| formula | case | functional | remark | result |
|---|---|---|---|---|
| Hdmap adsorbed on Cu(111) | Hdmap: 1-dimethylamino-2-propanol | detailed balance with unit sticking on optB88-vdW//rev-vdW-DF2 | the same calculation in rev-vdW-DF2 missed its lab check on binding energies | log10 of the thermal desorption rate constant k_des in s⁻¹ at 200 °C 8.0; log10 of the thermal desorption rate constant k_des in s⁻¹ at 300 °C 9.5; log10 of the thermal desorption rate constant k_des in s⁻¹ at 400 °C 10.6 |
| N on O's site in amorphous InGaZnO4 | at an O site originally bonded to Ga at 1.92 Å, Zn at 2.00 Å, Ga at 2.11 Å, In at 2.25 Å, Fermi level at the conduction band minimum, against ½N2 and ½O2 | HISS | a learned potential made the glass; not checked against measurements, and a related check on crystals missed; a single hole may be bound too weakly; one site in one model | formation energy of the defect in the 0 charge state 4.94 eV |